{"compound": "RbAg7S4", "space_group": "P4/n", "method": "r2SCAN meta-GGA", "net moment [μB per atom]": 0.0}